At the r²SCAN level, AgZn₂Ga (space group R3m) shows a density of states within about 0.2 eV of the Fermi level of 0.264 states/eV per atom and a mean Fermi velocity of 10.43 10⁵ m/s.
At the HSE12s level, A15 Nb3Pt (space group Pm-3n) shows a density of states within about 0.2 eV of the Fermi level of 1.002 states/eV per atom.
According to mBEEF, La₃Al (space group Pm3̄m) has a density of states within about 0.2 eV of the Fermi level of 1.318 states/eV per atom and a mean Fermi velocity of 3.202 10⁵ m/s.
At the BEEF-vdW level, La2PtAl3 (space group R-3m) shows a density of states within about 0.2 eV of the Fermi level of 0.569 states/eV per atom.